Computed values

At the r2SCAN level, a neutral vacant Au site (VAu) in Hf3AuN [No. 221] (relative to the pure elements, supercell of 40 atoms) shows a defect formation enthalpy ΔH_f of 4.56 eV.

At the PBEsol level, a (110) slab of MnPtCuAl [No. 216] (d_slab = 8.5 Å) shows an E_surf of 1.65 J/m2.

At the r2SCAN+rVV10 level, MnPtS4 [No. 10] shows an incompressibility of 41 GPa.

At the mBEEF level, a neutral S-on-Te antisite (site 4 of 6) in Cd8SSeTe6 [R3m] (48-atom cell, from the pure elements) (remark: doubtful: it includes the strain energy of another functional's geometry) shows a defect formation enthalpy ΔH_f of -0.32 eV.

At the rVV10 level, a neutral C interstitial in Ta3S2 [I4/mmm] (25-atom cell) shows a density of electronic states g(E) within roughly 0.4 eV on either side of the Fermi level of 0.488 states/eV per atom.

At the PBEsol level, anatase (titania) shows a calculated largest gap near E_F of 2.100 eV and a calculated highest occupied to lowest unoccupied eigenvalue gap of 2.100 eV. As measured, TiO2 (I41/amd) has a band gap of 3.2 eV (anatase, bulk value).

At the PBEsol level, the neutral H interstitial (H_i) in Pt6Zn8Al [No. 148] (relative to the pure elements, supercell of 30 atoms) shows a defect formation enthalpy ΔH_f of 0.08 eV.

According to r2SCAN, a Co substitutional on Rh (CoRh) in Rh2ZnGe [No. 123] (substituted fraction x = 1/16) has a ΔE_sub of 1.25 eV.

At the r2SCAN+SOC level, a (010) slab of Sc3Ta2NbC6 [No. 12] (d_slab = 14.3 Å) (remark: doubtful: it includes the strain energy of another functional's geometry) shows an E_surf of 3.27 J/m2.

At the PET-OMat-S (machine-learned potential) level, RuCo2GeSi2 [P4mm] shows an average volume per atom of 12.1 A^3/atom.

At the r2SCAN+rVV10 level, an Au substitutional on Zn (AuZn) in chalcopyrite zinc tin arsenide [No. 122] (substituted fraction x = 1/8) shows a ΔE_sub of 1.31 eV.

According to r2SCAN+SOC, the (100) surface of La5InSe4 [I4/m] (9.7 Å film) (remark: doubtful: it includes the strain energy of another functional's geometry) has an E_surf of 0.83 J/m2.

According to r2SCAN, Mn8CN [Fm-3m] has an average volume per atom of 12.9 A^3/atom.

At the revTPSS level, Sc4SnC2Se [No. 187] shows a density of electronic states g(E) within roughly 0.4 eV on either side of the Fermi level of 0.247 states/eV per atom.

According to BEEF-vdW, a Hf substitutional on Sr (HfSr) (9-fold site) in Sr2Ir2InSi [No. 99] (substituted fraction x = 1/8) has a density of electronic states g(E) within roughly 0.4 eV on either side of the Fermi level of 0.543 states/eV per atom.

At the mBEEF level, a (100) slab of tin(II) selenide [No. 87] (d_slab = 11.4 Å) (remark: doubtful: it includes the strain energy of another functional's geometry) shows an E_surf of 0.04 J/m2.

According to r2SCAN, Co4NiPtAl6 [No. 12] has an incompressibility of 181 GPa.

According to rVV10, PdSnSe3 [No. 11] has a formation enthalpy of -0.30 eV/atom.

At the PBEsol level, Pd2AgSn8 [C2/m] shows a density of electronic states g(E) within roughly 0.4 eV on either side of the Fermi level of 0.435 states/eV per atom.

At the PBEsol level, InAl4As4Sb [R3m] shows a wavenumber of the lowest-lying optical phonon at the Brillouin zone centre (negative if imaginary) of 37.46 cm⁻¹.

According to LDA, Li2SiS3 [No. 44] has an average volume per atom of 18.2 A^3/atom.

According to r2SCAN, Heusler TiCo2Ge has a magnetization M of 0.50 μB/atom. In experiments on TiCo2Ge (Fm-3m), the saturation moment per atom is 0.5 μB (low temperature compared to Tc, SQUID magnetometry).

At the r2SCAN level, a (110) slab of RhNiCu4 [No. 123] (d_slab = 5.4 Å) shows a magnetization M of 0.24 μB/atom.

According to LDA, a neutral vacant Ni site (VNi) in IrRhNiAl3 [No. 156] (36-atom simulation cell) has a density of electronic states g(E) within roughly 0.4 eV on either side of the Fermi level of 0.442 states/eV per atom.

According to HSE06, a N substitutional on P (NP) (site 1 of 2) in Ga4P2AsSb [No. 17] (substituted fraction x = 1/8) has a calculated highest occupied to lowest unoccupied eigenvalue gap of 0.373 eV.

At the r2SCAN level, a (010) slab of VInF3 [No. 12] (d_slab = 8.0 Å) shows a largest atomic spin magnetic moment of 2.001 μ_B.

At the HSE06 level, a (001) slab of marrite (AgPbAsS3) (d_slab = 3.6 Å) shows a calculated E_g of 2.37 eV.

According to HSE06, La5Nb2O12 [No. 12] (remark: doubtful: it includes the strain energy of another functional's geometry) has a formation enthalpy of -3.43 eV/atom.

According to r2SCAN, a (010) slab of CoMnS3 [No. 11] (d_slab = 11.4 Å) (remark: doubtful) has an E_surf of 0.86 J/m2.

According to PBEsol, a (101) slab of Hf5MoRu4 [No. 123] (d_slab = 6.3 Å) has a density of electronic states g(E) within roughly 0.2 eV on either side of the Fermi level of 0.693 states/eV per atom.

According to HSE06, a two-dimensional structure of Hf3ZrS2Se6 has a conduction band minimum below the vacuum level of 4.86 eV.

According to HSEsol, a (100) slab of V2IrTe6 [No. 12] (d_slab = 9.6 Å) has a magnetization M of 0.56 μB/atom.